* gaseous BF3(py), name: trifluoro(pyridine)boron: ωB97X-D3(BJ) zero-point energy 2.867 eV